Calculated properties

| Crystal | Space group | Case | Theory | Remark | Result |
|---|---|---|---|---|---|
| Ag2HgI2 | C2/m, no. 12 | - | optB86b-vdW | with spin-orbit coupling | energy relative to the most stable decomposition products 57 meV/atom |
| Mn3Fe3Si2 | R3m, no. 160 | - | r2SCAN meta-GGA | the magnetic order is undecided | maximum local magnetic moment 3.01 Bohr magnetons; net magnetization 0.00 T; magnitude of the spin polarisation of the Fermi-level density of states 0.00 %; min(E_non-FM) − EFM -2 meV per magnetic atom |
| PbGa2I6 | R3 | - | r2SCAN+rVV10 | - | elastic shear modulus 6 GPa; Young's modulus (Y) 16 GPa |
| Y2Zr2N3 | C2/m, no. 12 | (1 0 1) slab | r2SCAN meta-GGA | - | vacuum work function 2.34 eV |